Relaxed structures from a DFT study of the gas-phase ligand exchange Sc(acac)3 + BH3 → ScH(acac)2 + BH2OC(CH3)(CHC(CH3)(O)); acac: acetylacetonate

They can include metastable forms and fragments. Learned potentials proposed many of the starting structures.

An intermediate (1 B, 15 C, 24 H, 6 O and 1 Sc atoms, singlet), relaxed in ωB97X-D3(BJ):
47
pbc="F F F"
Sc -0.184 -0.023 0.077
C 1.435 -0.606 4.108
H 1.027 -0.588 5.127
H 2.147 0.224 3.979
H 1.995 -1.54 3.949
C 0.366 -0.493 3.049
O 0.78 -0.523 1.843
C -0.982 -0.382 3.42
H -1.228 -0.375 4.482
C -2.042 -0.346 2.49
C -3.469 -0.31 2.981
H -3.946 0.609 2.606
H -3.542 -0.341 4.076
H -4.016 -1.162 2.549
O -1.89 -0.356 1.232
C 3.356 -1.823 -2.173
H 3.471 -0.968 -2.857
H 4.079 -1.67 -1.358
H 3.573 -2.759 -2.701
C 1.97 -1.821 -1.612
O 1.604 -0.762 -0.946
C 1.105 -2.883 -1.787
H 1.462 -3.747 -2.345
C -0.24 -2.893 -1.305
C -1.117 -4.082 -1.616
H -1.939 -3.744 -2.267
H -1.57 -4.445 -0.682
H -0.573 -4.897 -2.111
O -0.762 -1.968 -0.641
C -0.922 2.095 -3.697
H -0.022 1.662 -4.161
H -1.786 1.51 -4.047
H -1.027 3.141 -4.013
C -0.799 1.948 -2.201
O -0.754 0.749 -1.767
C -0.748 3.088 -1.386
H -0.814 4.067 -1.861
C -0.662 3.03 0.02
C -0.684 4.305 0.827
H -1.491 4.242 1.573
H 0.266 4.387 1.378
H -0.823 5.199 0.205
O -0.564 1.956 0.685
B 2.394 0.583 -0.822
H 3.424 0.397 -0.213
H 2.528 1.056 -1.933
H 1.614 1.258 -0.152

The reactants' complex (1 B, 15 C, 24 H, 6 O and 1 Sc atoms, singlet), relaxed in ωB97X-D3(BJ):
47
pbc="F F F"
Sc 0.067 -0.117 -0.624
C -2.909 -2.871 0.947
H -3.738 -2.662 0.255
H -3.053 -2.23 1.832
H -2.924 -3.927 1.247
C -1.613 -2.467 0.3
O -1.571 -1.288 -0.177
C -0.533 -3.373 0.239
H -0.674 -4.371 0.653
C 0.68 -3.082 -0.404
C 1.739 -4.147 -0.536
H 2.663 -3.789 -0.055
H 1.964 -4.294 -1.604
H 1.437 -5.103 -0.089
O 0.97 -1.949 -0.916
C 1.61 0.279 3.554
H 1.749 -0.802 3.686
H 1.232 0.728 4.48
H 2.589 0.72 3.304
C 0.691 0.522 2.386
O 0.853 -0.178 1.368
C -0.336 1.539 2.514
H -0.162 2.254 3.321
C -0.971 2.103 1.337
C -1.87 3.295 1.511
H -1.767 3.964 0.646
H -2.904 2.915 1.532
H -1.684 3.829 2.451
O -0.866 1.622 0.19
C 3.42 2.224 -2.328
H 4.195 1.469 -2.118
H 3.461 2.967 -1.517
H 3.634 2.713 -3.288
C 2.07 1.55 -2.305
O 1.756 0.973 -1.217
C 1.248 1.589 -3.447
H 1.61 2.118 -4.329
C -0.014 0.976 -3.507
C -0.84 1.065 -4.766
H -1.055 0.046 -5.122
H -1.806 1.534 -4.523
H -0.342 1.636 -5.56
O -0.539 0.325 -2.547
B -1.692 0.553 3.209
H -2.415 1.368 3.747
H -1.163 -0.207 3.999
H -2.198 -0.02 2.267
